Simulation summary

crystal, system, theory, remark, "C 1s binding energy (referenced to the vacuum level of the adsorbate-free surface, calibrated to one measured line) [eV]"
"SiO2(101) (α-cristobalite, single SiOH: 4.9 nm⁻²)", "C atom (in C8H23N4Ta; bonded to 2 H and N) of the adsorbed product of the step O-Ta(NMe2)4* + H → O-Ta(NMe2)3(NMeCH2)* + H2 (earlier: Ta(NMe2)5 binds at O-H and loses NMe2 as HNMe2), areal coverage of 0.61 per square nanometer", r²SCAN ΔSCF on r²SCAN+rVV10 geometries, "its lab check passed, but had no case like this; the product may have lower forms", 289.86
hydroxylated m-HfO2(001) at a bridging OH coverage of 7.6 nm⁻², "C atom (in C2H5Zn; bonded to 2 H, C and Zn) of the adsorbed product of the step O-H* + ZnEt2 → O-ZnEt* + C2H6, areal coverage of 0.95 per square nanometer", HSE06 ΔSCF on r²SCAN+rVV10 geometries, "its lab check passed, but had no case like this; the product may have lower forms", 288.43
bare amorphous Al2O3, "C atom (in C3H9Si; bonded to 3 H and Si; one of 3 alike) of reacted SiMe3Cl (split into C3H9Si (on O) and Cl (on Al)), coverage 0.90 per nm²", r²SCAN ΔSCF on r²SCAN+rVV10 geometries, "its lab check passed, but had no case like this; one small patch, and a learned potential made the glass; other products may be lower", 289.63